Calculated properties

With DFT-PBE, we obtain for a neutral Al antisite on the As site in Al3As2P (Imm2) (30-atom supercell) an average outward displacement of the defect's nearest neighbors of 0.092 Å and a maximum host-atom displacement of 0.119 Å. Calculations on the FePbRu2 (110) surface (Fm-3m) (4.4 Å thick film) with DFT-r2SCAN yield a magnetic moment of 1.50 μB/atom. With PET-MAD-S 1.6 (machine-learned potential), we obtain for the HfN3NbZr (010) surface (Imm2) (4.5 Å thick film) a surface energy per unit area of 1.37 J m-2. Calculations on F3KRb2 (C2/c) with DFT-PBE (remark: doubtful: it includes the strain energy of another functional's geometry) yield a mixing enthalpy with respect to Fm-3m KF and Fm-3m RbF of 6.719 meV/atom. Calculations on neutral Li at an interstitial site in O6SnTi2 (C2) (36-atom supercell) with DFT-PBEsol yield a maximum host-atom displacement of 0.524 Å. Calculations on a neutral Ge vacancy in ordered Mg0.5Zn0.5Si0.5Ge0.5O3 (R3) (40-atom supercell) with DFT-r2SCAN yield a computed maximum bandgap in the neighbourhood of the Fermi energy of 2.977 eV and a computed HOMO-LUMO gap of 0.000 eV. With DFT-r2SCAN, we obtain for a neutral Ir vacancy in Ir2P (Fm-3m) (24-atom cell, P-rich) an E_form of 0.76 eV. Calculations on the ordered MgS0.5Se0.5 (11-20) surface (R3m) (6.1 Å thick film) with DFT (LDA) yield an ionisation energy of 6.16 eV. With DFT-r2SCAN, we obtain for a substitutional Cd impurity at the Al site in AlLuO3 (R3c) (x_Cd = 25%) a cell parameter a of 5.325 Å, a unit cell dimension c of 13.71 Å, a doped-site bond distance d_avg, averaged over the 6 nearest neighbours of 2.221 Å and a volume change per atom of 12.36 %. Calculations on a film with its surfaces parallel to the (10-10) planes of BP (approximately 8 Å thick, with Al on the outermost B sites) with DFT-PBEsol yield a mean nearest-neighbour distance of 2.017 Å, a vertical distance between the top and bottom atoms of 7.646 Å and a separation between a replacement atom and the closest atom in the rest of the thin film of 2.386 Å. With DFT-PBEsol, we obtain for the AlBi2O6Ti (11-20) surface (R-3) (8.3 Å thick film) a surface energy per unit area of 0.83 J m-2. With PBE+D3, we obtain for a neutral H interstitial in beta-Ge3N4 (P63/m) (28-atom cell, N-rich) (remark: doubtful: it includes the strain energy of another functional's geometry) an E_form of 1.60 eV. With SCAN, we obtain for the ordered In0.6Ga0.4As0.6Sb0.4 (11-20) surface (R3m) (8.8 Å thick film) an E_vac − E_CBM of 4.05 eV. Calculations on the β-N4Si3 (0001) surface (P6_3/m) (5.9 Å thick film) with PET-MAD-S 1.6 (machine-learned potential) yield a surface energy per unit area of 2.89 J m-2. In the lab, N4Si3 (phase not stated) shows a mean surface energy of 1.8 J/m² (clean powder surface). Calculations on ScHf3ZrAlN2 (P3m1) with DFT-PBEsol yield a computed energy band gap of 0.00 eV. With DFT-r2SCAN, we obtain for the HfSiTe (100) surface (P4/nmm) (7.3 Å thick film) a work function φ of 4.37 eV. Calculations on Cs2HI (P4/mbm) with SCAN (remark: doubtful: it includes the strain energy of another functional's geometry) yield a ΔH_f of -1.02 eV atom⁻¹. With PBE+D3(BJ), we obtain for a neutral S self-interstitial in S4SeTeZn6 (P3m1) (36-atom supercell, elemental reference states) (remark: doubtful: it includes the strain energy of another functional's geometry) an E_form of 1.59 eV. With DFT-r2SCAN, we obtain for CaHfO6PbSn (Pmm2) (remark: doubtful: it includes the strain energy of another functional's geometry) a mixing enthalpy with respect to P4mm Pb2SnHfO6 and P4mm Ca2SnHfO6 of 0.822 meV/atom. With DFT-PBEsol, we obtain for AlPdY (P31m) a density of electronic states g(E) within roughly 0.4 eV on either side of the Fermi level of 0.667 states/eV per atom. With rigid-ion Morse (force field), we obtain for O6Si2Sn (C2) (remark: doubtful: it relaxed to a cell whose proportions differ from the given one's by over 8%) a V/N of 14.8 Å³ per atom. Calculations on the wurtzite MgS (10-10) surface (P6_3mc) (13.9 Å thick film) with MACE-MPA-0 (machine-learned potential) yield a surface energy per unit area of 0.54 J m-2. Calculations on a neutral N vacancy (site 2 of 3) in Al5GaN6 (P31m) (36-atom supercell) with DFT-r2SCAN yield a computed maximum bandgap in the neighbourhood of the Fermi energy of 2.965 eV and a computed HOMO-LUMO gap of 0.000 eV. With SevenNet-l3i5 (machine-learned potential), we obtain for ordered Mg0.2Cd0.4Zn0.4Te (Imm2) a ΔH_f of -0.55 eV atom⁻¹. With DFT-PBEsol, we obtain for the (0001) surface of rhombohedral Bi (R-3m) (15.3 Å film) (remark: doubtful: it includes the strain energy of another functional's geometry) a surface energy per unit area of 0.29 J m-2. Measurements on Bi (phase not stated) find a mean surface energy of 0.55 J/m² (523 K, approximate value). With rev-vdW-DF2, we obtain for a substitutional Br impurity at the Se site (next to 3 Cr) in CrPtSe4 (P-3m1) (substituted fraction x = 1/16) a substitution energy E_sub of -0.69 eV. With DFT (LDA), we obtain for the Al2CoCu (110) surface (P4/mmm) (10.2 Å thick film) (remark: doubtful) a work function φ of 4.78 eV. With DFT-PBEsol, we obtain for a neutral Nb vacancy in Nb2CAl MAX phase (P63/mmc) (32-atom cell, from the pure elements) an E_form of 4.32 eV. Calculations on Zn substituting for Co in CoNiSi4 (P4/mmm) (1 in 4) with revPBE yield a density of electronic states g(E) within roughly 0.4 eV on either side of the Fermi level of 0.258 states/eV per atom. Calculations on the Co (001) surface (Fd-3m) (4.3 Å thick film) with DFT-PBEsol yield a surface energy per unit area of 2.82 J m-2. In experiments on Co (Fm-3m), the mean surface energy is 1.95 J/m² (solid-vapour, near melting point). With WC, we obtain for the BaH6Pb (11-20) surface (R-3m) (10.9 Å thick film) an ionisation energy of 4.61 eV. Calculations on the AgMn2Ni (110) surface (P4/mmm) (6.1 Å thick film) with DFT-PBE yield a mean nearest-neighbour distance of 2.554 Å, a film thickness (nucleus to nucleus) of 4.163 Å and a closest atom–atom distance of 2.401 Å.